Calculated properties

rev-vdW-DF2 gives the reaction Ta((CH3)3CN)(N(CH3)2)3(NH3)* → Ta((CH3)3CN)(N(CH3)2)2(NH3)* + N(CH3)2* on N-terminated ε-TaN(10-11) a Ta-N bond length in the transition state (breaking bond) of 2.82 Å, a modulus of the imaginary harmonic frequency of the transition structure on a rigid slab of 26 cm^-1, a net Bader charge of the adsorbate at the transition state of -0.15 e and a ZPVE correction to the forward barrier height of -0.02 eV.